* orthorhombic Ta2O5(010) surface (Pmmn), d_slab = 19.5 Å: HSE06@PBE electron affinity 4.02 eV [lab value: Ta2O5 (phase not stated): electron affinity = 3.3 eV]
* tetragonal TiSb2 (I4/mcm), Cd_Sb center, on 1 of 16 sublattice sites: r2SCAN energy of substitution 1.18 eV
* w-BN (P63mc), V_B^0 center, periodic cell with 36 atoms: PBEsol (remark: doubtful: the moment doesn't fit the electron count, so bands are partly filled on this k-mesh) net spin magnetic moment per cell 1.683 Bohr magnetons, largest on-site spin moment 0.406 Bohr magnetons
* TaNb2N3 (P-6m2), neutral O interstitial, under +1.5% of biaxial strain in the (0001) plane, 24-atom cell: r2SCAN average DOS within approximately ±0.4 eV of the Fermi level 0.058 states/eV per atom